Calculated properties

crystal & system & theory & result \\
\hline
the product complex of the gas-phase oxygen transfer Ir(EtCp) + N2O → IrO(EtCp) + N2 & triplet & ωB97X-D3(BJ) & relative entropy at 298 K and 1 bar (vs. separated reactants) -155.4 J/(mol K); r(Ir-N) for the shorter additional inter-reactant bond 1.98 angstrom; MBO(Ir–N) for the shorter additional inter-reactant bond 0.67; iridium–nitrogen interatomic distance (longer additional reactant–reactant bond) 3.08 angstrom; bond order (Mayer) of the longer extra iridium–nitrogen bond joining the two reactants 0.13; Hirshfeld fragment charge (first reactant) 0.23 e \\
product complex for the gas-phase abstraction reaction NiCl2 + SiH3 → NiCl + SiH3Cl & doublet & ωB97X-D3(BJ) & relative entropy at 298 K and 1 bar (vs. separated reactants) -142.6 J/(mol K); Ni···Si separation in the additional bonding contact between the reactants 2.21 angstrom; Ni-Si Mayer bond order (extra bond between the reactants) 0.62; Ni···H separation in the additional bonding contact between the reactants 1.74 angstrom; Ni-H Mayer bond order (extra bond between the reactants) 0.28; Hirshfeld fragment charge (first reactant) -0.30 e \\
the reactant complex of the gas-phase ligand exchange Pt(MeCp)(CH3)3 + Al(CH3)3 → Pt(CH3)4 + Al(MeCp)(CH3)2 & singlet & ωB97X-D3(BJ) & relative entropy at 298 K and 1 bar (vs. separated reactants) -210.9 J/(mol K); Hirshfeld fragment charge (first reactant) 0.22 e \\
pre-reaction complex of the gas-phase reaction MoOCl4 + Si(NH2)(OSiH3)3 → Mo(NHSi(OSiH3)3)(OH)Cl4 & singlet; second reactant: a molecular model of an amino group on oxide; surface modeled: silicon oxynitride & ωB97X-D3(BJ) & relative entropy at 298 K and 1 bar (vs. separated reactants) -206.5 J/(mol K); Hirshfeld fragment charge (first reactant) -0.13 e \\
reactant complex of the gas-phase protolysis MoH2Cp2 + HI → MoH2CpI + CpH & singlet & ωB97X-D3(BJ) & relative entropy at 298 K and 1 bar (vs. separated reactants) -132.0 J/(mol K); Hirshfeld fragment charge (first reactant) 0.09 e \\
the reactant complex of the gas-phase insertion TaI5 + SiCl2 → Ta(SiCl2I)I4 & singlet & ωB97X-D3(BJ) & relative entropy at 298 K and 1 bar (vs. separated reactants) -168.4 J/(mol K); Ta···Cl separation in the additional bonding contact between the reactants 2.55 angstrom; Ta-Cl Mayer bond order (extra bond between the reactants) 0.58; Hirshfeld fragment charge (first reactant) 0.08 e \\
an intermediate of the gas-phase ligand exchange AlCl3 + AlH3 → AlHCl2 + AlH2Cl & singlet, with both the old and the new bonds & ωB97X-D3(BJ) & relative entropy at 298 K and 1 bar (vs. separated reactants) -139.6 J/(mol K); d(Al–Al) of the additional bond between the reactants 2.78 angstrom; MBO(Al–Al) for the extra bond between the two reactants 0.22; Hirshfeld fragment charge (first reactant) -0.02 e \\
pre-abstraction complex for Zn(CH3)2 + CH3 → Zn(CH2)(CH3) + CH4 (gas phase) & doublet & ωB97X-D3(BJ) & relative entropy at 298 K and 1 bar (vs. separated reactants) -98.1 J/(mol K); Zn···C separation in the additional bonding contact between the reactants 2.62 angstrom; Zn-C Mayer bond order (extra bond between the reactants) 0.22; Hirshfeld fragment charge (first reactant) -0.07 e; fragment spin population of reactant 1 0.15 \\